DFT results

Crystal & Space group & System & Functional & Remark & Result & experiment \\
\hline
monoclinic Ta₂Mo₂S₇Te & Cm & As_S (site 1 of 7), 7.14% As substitution & PBE+D3(BJ) & - & lattice constant a 25.20 angstrom; b-axis lattice constant 3.229 angstrom; lattice constant c 5.671 angstrom; average of the 3 shortest interatomic distances from the doping site 2.558 angstrom; relative change in volume per atom 0.112 % & - \\
trigonal ordered Sn₀.₂₅Ge₀.₃₇₅Si₀.₃₇₅ & P3m1 & As_Si (next to 1 Ge and 3 Si), 16.7% As substitution & GGA-PBEsol & - & lattice constant a 4.144 angstrom; lattice constant c 13.35 angstrom; average of the 4 shortest interatomic distances from the doping site 2.468 angstrom; relative change in volume per atom 1.450 % & - \\
monoclinic LaZr₃Si₄ & Pm & Nb_Zr (site 2 of 3), with 16.7% niobium and -0.75% equibiaxial strain parallel to (001) in the ordered crystal's frame & GGA-PBE & - & lattice constant a 5.474 angstrom; b-axis lattice constant 3.797 angstrom; lattice constant c 7.410 angstrom; average of the 7 shortest interatomic distances from the doping site 2.768 angstrom; relative change in volume per atom -1.320 % & - \\
Fe2Co2PtNi & P4mm & - & GGA-PBE & - & lattice constant a 2.869 angstrom; lattice constant c 8.837 angstrom & - \\
orthorhombic YScInN₃ & Imm2 & Ba_Y, 1/5 substitution & GGA-PBEsol & - & lattice constant a 3.330 angstrom; b-axis lattice constant 4.780 angstrom; lattice constant c 9.910 angstrom; average of the 6 shortest interatomic distances from the doping site 2.556 angstrom; relative change in volume per atom 3.421 % & - \\
monoclinic AlTaO₄ & P2/c & - & GGA-PBEsol & - & lattice constant a 4.528 angstrom; b-axis lattice constant 5.453 angstrom; lattice constant c 4.883 angstrom & - \\
Pt₃SSe₅ & - & nanosheet & DFT-LDA & - & lattice constant a 3.638 angstrom; b-axis lattice constant 18.91 angstrom; z_max − z_min of the atomic positions 2.696 angstrom & - \\
tetragonal FeS & P4/nmm & - & rev-vdW-DF2 & - & lattice constant a 3.571 angstrom; lattice constant c 4.974 angstrom & a = 3.675, c = 5.03 Å (mackinawite) \\
orthorhombic ordered Ge₀.₃₇₅Si₀.₆₂₅ & Pmm2 & - & GGA-PBEsol & - & lattice constant a 3.911 angstrom; b-axis lattice constant 3.915 angstrom; lattice constant c 11.03 angstrom & - \\
orthorhombic NaNO₂ & Imm2 & C_N, 25% C substitution & r2SCAN meta-GGA & doubtful & lattice constant a 3.466 angstrom & - \\
CdZnSe2 & R3m & Hg substituting for Zn, 1 in 7 & DFT-LDA & - & lattice constant a 4.116 angstrom; lattice constant c 20.32 angstrom; average of the 4 shortest interatomic distances from the doping site 2.644 angstrom; relative change in volume per atom 1.770 % & - \\
orthorhombic Mg₂Cd₃Hg₃Se₈ & P222 & - & GGA-PBE & - & lattice constant a 6.156 angstrom; b-axis lattice constant 6.188 angstrom; lattice constant c 12.35 angstrom & - \\